Simulation summary

InS, sheet | r2SCAN+D3(BJ) (remark: doubtful: it includes the strain energy of another functional's geometry) | ΔH$_f$ -0.71 eV/atom